DFT results

With r²SCAN+D3(BJ), we obtain for FeCo3S4 (I-42m) (remark: doubtful: the cell and its end members may not have kept one structure) an energy of mixing from FeS and CoS in the P4/nmm structure of -67.86 meV/atom.